First-principles data

According to DFT-HSE06, the (11-20) surface of Sr4PtO6 (strontium platinum oxide) [R-3c] (terminated by 2 Sr over 2 O, from the bulk band edges) has a VBM depth below vacuum of 4.07 eV.
At the r2SCAN+rVV10 level, a BaSn2O2(OH)2(100) slab [P2_1/m] (terminated by O over H, from the bulk band edges) shows a VBM depth below vacuum of 5.41 eV.
At the r2SCAN+rVV10 level, the (012) surface of C8H4ClN2OTl [P21/c] (ending in H over TlH2 and C, from the bulk band edges) shows a VBM depth below vacuum of 5.13 eV.
According to DFT-r2SCAN, the (001) surface of La15GdO24 (lanthanum gadolinium oxide) [C2] (terminated by LaO2 over O, from the bulk band edges) has a VBM depth below vacuum of 4.47 eV.
According to DFT-HSE06, the (010) surface of BaWO4 (barium tungsten oxide) [P2_1/c] (terminated by a half layer of O over a half layer of O, O, O, BaW, a half layer of O and O, from the bulk band edges) has a VBM depth below vacuum of 7.56 eV.
According to DFT-r2SCAN, a Sr2Ag2NiO2Se2(103) slab [I4/mmm] (terminated by NiO over SrAg, from the bulk band edges) has a VBM depth below vacuum of 4.47 eV.
At the DFT-HSE06 level, a Ba3InSe4Cl(110) slab [I4/mcm] (terminated by a half layer of Ba2Cl2 over 2 Se, from the bulk band edges) shows a VBM depth below vacuum of 5.72 eV.
According to r2SCAN+U+rVV10, the (100) surface of C3H9Cl3MnN2O2 [Pca21] (ending in H over H, from the bulk band edges) has a VBM depth below vacuum of 5.76 eV.
At the DFT-r2SCAN level, the (110) surface of CdZnO2 (cadmium zinc oxide) [Pna2_1] (terminated by CdO over CdO, from the bulk band edges) shows a VBM depth below vacuum of 5.57 eV.
At the DFT-HSE06 level, the (01-15) surface of Rb3Au3Sb2 (rubidium gold antimonide) [R-3m] (terminated by a half layer of Au over Sb, from the bulk band edges) shows a VBM depth below vacuum of 3.66 eV.
According to r2SCAN+rVV10, the (101) surface of chalcopyrite ZnSnAs2 [I-42d] (ending in half a plane of As over Zn, from the bulk band edges) has a VBM depth below vacuum of 4.75 eV.
According to DFT-HSE06, the (001) surface of pekovite (SrSi2B2O8) (terminated by 2 Si over 3 O, from the bulk band edges) has a VBM depth below vacuum of 8.74 eV.
According to DFT-HSE06, the (10-12) surface of TlScMo2O8 (thallium scandium molybdenum oxide) [P-3m1] (terminated by O over O, from the bulk band edges) has a VBM depth below vacuum of 8.59 eV.
At the DFT-r2SCAN level, the (11-23) surface of LaIr3Si7 (lanthanum iridium silicide) [R-3c] (terminated by La over Si, from the bulk band edges) shows a VBM depth below vacuum of 3.09 eV.
At the r2SCAN+rVV10 level, the (01-15) surface of Ba3V2Se8 (barium vanadium selenide) [R-3m] (terminated by 3 Se over Se, from the bulk band edges) shows a VBM depth below vacuum of 5.38 eV.
According to DFT-HSE06, a Cd8Te7Se(210) slab [F-43m] (terminated by a half layer of Te over Cd, from the bulk band edges) has a VBM depth below vacuum of 6.23 eV.
At the r2SCAN+rVV10 level, a Cd4Te3S(010) slab [Pmm2] (terminated by CdS over CdTe, from the bulk band edges) shows a VBM depth below vacuum of 5.46 eV.
According to r2SCAN+rVV10, the (010) surface of BaCaZnP2 [Cmc21] (ending in Ba over P, from the bulk band edges) has a VBM depth below vacuum of 2.47 eV.
At the DFT-HSE06 level, the (10-10) surface of MgZnS2 (magnesium zinc sulfide) [P3m1] (terminated by ZnS over MgS, from the bulk band edges) shows a VBM depth below vacuum of 7.46 eV.
According to DFT-HSE06, a BaRe2O8·H2O(001) slab [P-1] (terminated by a half layer of H over a half layer of O, a half layer of H and 2 O, from the bulk band edges) has a VBM depth below vacuum of 8.60 eV.
At the DFT-r2SCAN level, the (001) surface of TiO(SO4) [Pnma] (terminated by O over Ti, from the bulk band edges) shows a VBM depth below vacuum of 7.01 eV.
At the DFT-r2SCAN level, the (11-20) surface of Sr4HfO6 (strontium hafnium oxide) [R-3c] (terminated by 2 Sr over 2 O, from the bulk band edges) shows a VBM depth below vacuum of 4.11 eV.
At the r2SCAN+rVV10 level, a Cs2PSe5(101) slab [P-1] (terminated by Cs over 3 Se, from the bulk band edges) shows a VBM depth below vacuum of 4.31 eV.
According to DFT-HSE06, the (001) surface of Y2SiO4(CO3) [P-1] (terminated by 2 O over O, from the bulk band edges) has a VBM depth below vacuum of 7.96 eV.
According to DFT-HSE06, the (01-12) surface of SrNiF6 (strontium nickel fluoride) [R-3m] (terminated by F over 2 F, from the bulk band edges) has a VBM depth below vacuum of 10.76 eV.
At the DFT-HSE06 level, a C2H6CdO6(001) slab [P2_1/c] (terminated by HO over a half layer of H, H and CO, from the bulk band edges) shows a VBM depth below vacuum of 8.09 eV.
At the DFT-r2SCAN level, the (100) surface of Ba2V2O7 [P-1] (ending in half a plane of O over O, from the bulk band edges) shows a VBM depth below vacuum of 7.36 eV.
At the DFT-HSE06 level, a 4H-Ge(0001) slab (terminated by Ge over Ge, pattern: 2 of 2 that end so, from the bulk band edges) shows a VBM depth below vacuum of 4.83 eV. In the lab, Ge (Fd-3m) shows an ionisation energy of 4.8 eV (photoelectric threshold).
At the DFT-HSE06 level, an AgInSeS(011) slab [I2_12_12_1] (terminated by Ag over Se, from the bulk band edges) shows a VBM depth below vacuum of 6.02 eV.
According to DFT-HSE06, the (10-10) surface of La3FeAlS7 [P63] (ending in half a plane of Fe over S, from the bulk band edges) has a VBM depth below vacuum of 5.64 eV.
At the DFT-HSE06 level, the (021) surface of Cu2O (copper oxide) [Cmcm] (terminated by a half layer of Cu over Cu and O, from the bulk band edges) shows a VBM depth below vacuum of 5.64 eV. In the lab, Cu2O (Pn-3m) shows an ionisation energy of 5.15 eV (photoemission threshold).
According to DFT-r2SCAN, a Mg2Si2AsP3(100) slab [C2] (terminated by a half layer of P over MgSi, from the bulk band edges) has a VBM depth below vacuum of 5.82 eV.